{"formula": "SnGeRhVTe6", "case": "sheet", "xc": "PBE", "remark": "doubtful", "ionization energy [eV]": 4.78}
{"formula": "HfTiCN", "sg": "Cm, monoclinic", "xc": "rev-vdW-DF2", "remark": "doubtful: it includes the strain energy of another functional's geometry", "formation energy [eV per atom]": -1.48}